Simulation summary

1. quartz (SiO₂) [P3₂21, no. 154], complex formed by N incorporated on the O sublattice and Zr incorporated on the Si sublattice, most stable configuration of each charge state: r²SCAN (remark: depends on the cell's size; not checked against measurements) trace of the relaxation volume tensor for q = +2, EF at the VBM 5.5 Å3, charge-state +2 relaxation volume, Fermi level pinned to the conduction band edge 35.4 Å3
2. clean Al-adatom AlN(0001)-(2×2) surface, neutral Sc atom on Al's site, 1.00 nm² surface cell: RPBE//r²SCAN+rVV10 (remark: r2SCAN+rVV10 missed its lab check) surface segregation energy from the fifth atomic layer to an adatom-bearing site (negative if favourable) -0.47 eV, E_seg (atomic layer 5 → threefold site in layer 1, negative = favorable) -1.66 eV, E_seg (atomic layer 5 → 3, negative if favorable) -0.07 eV
3. SiH₂I₂ on Cl-covered, Si-terminated TiSi₂(111) (C54 phase, Cl coverage 10.3 nm⁻²), surface cell area 1.36 nm²: rev-vdW-DF2 (remark: the surface itself rearranges; the layer rearranges into a lower form than its reference; the layer has a lower arrangement that the search missed; may include a further rebuilding of the surface) max. I-Si bond length (adsorbate) 2.46 angstrom, max. Si-H bond length (adsorbate) 1.49 angstrom
4. gas-phase dissociative electron attachment e⁻ + triaz → (CH3)2CHNNN⁻ + iPr, parent molecule: the neutral radical of the 1,3-diisopropyltriazenido ligand: CCSD(T)//ωB97X-D3(BJ) (remark: not checked against measurements) thermochemical onset at 0 K 0.60 eV
5. the reaction AlI3* → AlI2* + I* on Al/Sc-terminated Al3Sc(111) precovered with 4.3 N(CH3)2 per nm², 1.16 nm² cell: harmonic transition-state theory on optB88-vdW//rev-vdW-DF2 (remark: the same calculation in rev-vdW-DF2 missed its lab check on clean surfaces' barriers; the layer rearranges into a higher form than its reference, and a lower one may exist; any barrier to entering the layer is left out; may be too fast, as any rise to the separated fragments isn't counted) log10 of the reactive uptake coefficient at 300 °C, excluding site blocking by the layer -2.0
6. H-passivated GaN(0001) (2×2) surface with N adatoms, neutral P atom on N's site, 1.05 nm² surface cell: RPBE//r²SCAN+rVV10 (remark: r2SCAN+rVV10 missed its lab check) E_seg from the 6th atomic layer to the adatom site, negative = favorable -2.28 eV, E_seg (layer 6 → layer 2), negative if favorable -2.71 eV, energy of the atom in the fourth layer relative to the sixth layer -0.22 eV
7. diamond-cubic Ge, complex formed by substitutional C and substitutional N, most stable configuration of each charge state: r²SCAN relaxation volume in charge state 0 -35.7 Å3, dE_f/dε for biaxial strain in the (001) plane, tension positive, q = 0 208 meV/%, rate of change of the formation energy with uniaxial-stress tensile strain along [110], q = 0, lowest value over orientations 21 meV/%, strain derivative of the defect formation energy for uniaxial stress along [110] (tensile strain positive), charge state 0, maximum over defect orientations 183 meV/%
8. AlN(10-10)-supported Re_5 cluster (bare support), before reaction with the surface: PBEsol (remark: the same calculation in r2SCAN+rVV10 missed its lab check; a larger cell may hold a lower, longer shape) energy of the heaped or upright form relative to the flat-lying form 0.12 eV
9. ordered In₀.₅Ga₀.₅As, primary knock-on indium atom, CuAu-ordered zinc-blende lattice, recoiling atom coordinated by 4 As, 144-atom supercell at 0 K, launched along [0.59 -0.24 1] (47° from the nearest bonded neighbour), 1.1 Å impact parameter on the As atom 4.7 Å ahead, one trajectory, recoil energy 13.1 eV: r²SCAN molecular dynamics PKA kinetic energy at t = 76.1 fs 2.98 eV, PKA kinetic energy at t = 111.08 fs 0.76 eV, PKA kinetic energy at t = 169.88 fs 0.33 eV, PKA kinetic energy at t = 252.38 fs 0.24 eV, PKA kinetic energy at t = 376.92 fs 0.19 eV, PKA kinetic energy at t = 556.92 fs 0.08 eV
10. amorphous In-Zn oxide (In:Zn = 2:1), In atom (neighbours O at 2.09, 2.16 and 2.18 Å; H at 1.87 Å; nearest metal In at 3.26 Å; 1.87 Å from the defect) at an O vacancy with one H 3.3 Å away (charge 0; as H on metal; the missing O was bonded to 1 In and 2 Zn; the metals nearest to the vacant site are In at 2.0 Å, In at 2.0 Å, In at 2.6 Å, In at 2.7 Å and In at 3.8 Å): LAK on r²SCAN geometries (remark: not checked against measurements; a learned potential made the glass; it may ionize in a larger cell; the isotropic part lacks core polarization; this form is never the stable one in HSE06) a_iso(¹¹⁵In) 1318 MHz, principal ¹¹⁵In hyperfine coupling constant of least magnitude 1257 MHz, intermediate-magnitude principal value of the ¹¹⁵In hyperfine tensor 1262 MHz, principal value of A(¹¹⁵In) with the largest magnitude 1434 MHz
11. As₂Se₃ in the amorphous state, reaction Se-Se + HCl → Se-Cl + H-Se of one molecule with one Se-Se bond, at one 2.35 Å bond picked as typical, with the attacked Se bonded to 1 Se and 1 As, and the leaving Se to 1 Se and 1 As at an angle of 103° to the bond, with the molecule beside it, before it reacts: r²SCAN+rVV10 (remark: a learned potential made the glass) distance between the attacked and leaving Se atoms 2.36 angstrom, d(Se–Cl) between the attacked atom and the Cl from the molecule 4.41 angstrom, separation between the incoming molecule's Cl and the transferred H 1.35 angstrom, r(leaving Se···transferred H) 2.10 angstrom
12. β-Si₃N₄(0001) covered with NH₂ (6.0 nm⁻²) and NH (6.0 nm⁻²), band of the N-C stretch of CH2 bonded to C and N (mixed with the C-C stretch of CH3 bonded to C; rock of CH3 bonded to C; the lower in wavenumber of 2 such; one mode per cell) at the reacting site before the step N-Hf(NH2)(NEtMe)2* + NH3 → N-Hf(NH2)2(NEtMe)* + HNEtMe (earlier: Hf(NEtMe)4 binds at N-H and loses NEtMe as HNEtMe, then NH3 replaces the grafted group's NEtMe with NH2, releasing HNEtMe), cell area 1.5 nm²: rev-vdW-DF2 (remark: such values missed their lab check in r2SCAN+rVV10) ω_harm 874 1/cm